When the hydrogen-containing 52.2° asymmetric Σ75 boundary with GB planes (3 -4 0) and (2 -11 10) in bcc molybdenum (lowest-energy structure located, 1.34 solutes per nm²) is calculated with r2SCAN (remark: not checked against measurements), the segregation energy per solute, mean, from its most favourable site in bulk Mo (negative if bound) is -0.91 eV.